First-principles data

Compound, Case, Functional, Remark, Average initial-state O 1s BE shift vs. the same atoms in the defect-free cell [eV]
amorphous InGaZnO4 (cooled at 270 K/ps), "12 O atoms (those within 4 Å of the defect) at interstitial H (charge -1; as H on metal; nearest metals Ga at 1.6 Å, Ga at 2.0 Å, In at 2.6 Å, Zn at 3.5 Å and Zn at 3.5 Å)", r²SCAN, "not checked against measurements; a learned potential made the glass; usually not the lowest form at this charge; without the cell's charged background, about 0.2 eV higher per unit of positive charge", -0.14